First-principles data

Compound & Symmetry & System & Theory & Result \\
\hline
CuMgGeO4 & Imma & - & r²SCAN & ΔE_f -1.83 eV/atom \\
perovskite KMgF3 & Pm-3m & holes & HSE06 + SOC & maximum power factor per unit relaxation time (PF/τ) at room temperature 34 ×10¹⁰ W/(m K² s); maximum power factor per unit relaxation time (PF/τ) at 600 K 53 ×10¹⁰ W/(m K² s); maximum power factor per unit relaxation time (PF/τ) at 900 K 63 ×10¹⁰ W/(m K² s) \\